Calculated properties

compound	system	theory	minimum Ti-Pt distance between adsorbate Ti and surface Pt [Å]
Ti(NMe2)4 adsorbed on bare Pt(111)	coverage 0.94 per nm², intact	vdW-DF2	2.82